crystal; system; method; remark; change in atomic-sphere s occupancy Δn_s (same atom, with the defect minus without)
low-density amorphous structure of InGaZnO4 at 5.24 grams per cubic centimetre; "In atom (with a share of the trapped electrons; neighbours O at 2.06, 2.11 and 2.13 Å; nearest metal In at 2.86 Å; 5.0 Å from the defect) at interstitial H (charge -1; as a hydroxyl; nearest metals Zn at 2.4 Å, In at 2.6 Å, In at 3.0 Å, Ga at 3.2 Å and Ga at 3.2 Å)"; r²SCAN; "a learned potential made the glass; metals trap two of the electrons, and in HSE06 such forms are almost never as stable as charge +1; includes a lasting rearrangement of the glass"; 0.06